Calculated properties

When hydroxyl-terminated monoclinic HfO2(001) with 7.6 bridging OH/nm², loaded with 0.9 HF/nm² (1.05 nm^2 surface supercell) is calculated with r2SCAN+rVV10 (remark: from a provisional projection), the mean H-O ICOHP for added H bonded to 1 O is -9.25 eV and the mean H-O bond order (ICOBI) for added H bonded to 1 O is 0.78. When an initially bare α-Al2O3(0001) slab carrying 2.9 adsorbed HBr per nm² (1.37 nm^2 surface supercell) is calculated with r2SCAN+rVV10 (remark: from a provisional projection), the mean H-O ICOHP for added H bonded to 1 O is -8.96 eV and the mean H-O bond order (ICOBI) for added H bonded to 1 O is 0.76. When HF adsorbed at 3.4 nm⁻² on fluorinated bixbyite In2O3(111) bearing 3.4 bridge-bonded F per nm² (1.78 nm^2 surface supercell) is calculated with r2SCAN+rVV10 (remark: a rebuilt layer, which a real surface needn't reach; from a provisional projection), the mean H-O ICOHP for added H bonded to 1 O is -9.19 eV and the mean H-O bond order (ICOBI) for added H bonded to 1 O is 0.76. When initially bare rutile TiO2(110), after adsorbing 0.9 HBr per nm² (1.15 nm² cell) is calculated with r2SCAN+rVV10 (remark: from a provisional projection; sensitive to the slab's thickness), the mean H-O ICOHP for added H bonded to 1 O is -9.16 eV and the mean H-O bond order (ICOBI) for added H bonded to 1 O is 0.75. When initially bare wurtzite ZnO(10-10), after adsorbing 4.5 H per nm² (1.34 nm² cell) is calculated with r2SCAN+rVV10 (remark: from a provisional projection), the mean H-O ICOHP for added H bonded to 1 O is -9.22 eV and the mean H-O bond order (ICOBI) for added H bonded to 1 O is 0.78. We ran r2SCAN+rVV10 on hydroxylated rutile SnO2(110), with 4.7 terminal OH and 4.7 bridging OH per nm², after adsorbing 3.1 HF per nm² (1.29 nm² cell) (remark: from a provisional projection; sensitive to the slab's thickness) and found that its mean H-O ICOHP for added H bonded to 1 O is -9.26 eV and its mean H-O bond order (ICOBI) for added H bonded to 1 O is 0.78. When (010)-oriented β-Ga2O3 with a hydroxylated surface (5.8 bridging and 5.8 terminal OH per nm²), treated with HCl to an adsorbed density of 0.7 nm⁻² (1.37 nm^2 surface supercell) is calculated with r2SCAN+rVV10 (remark: from a provisional projection), the mean H-O ICOHP for added H bonded to 1 O is -9.22 eV and the mean H-O bond order (ICOBI) for added H bonded to 1 O is 0.76. When restructured a-InGaZnO4 with OH groups after adsorption of 0.9 HF molecules per nm² (1.16 nm^2 surface supercell) is calculated with r2SCAN+rVV10 (remark: from a provisional projection; one patch of a glass that a learned potential made), the mean H-O ICOHP for added H bonded to 1 O is -9.21 eV and the mean H-O bond order (ICOBI) for added H bonded to 1 O is 0.80.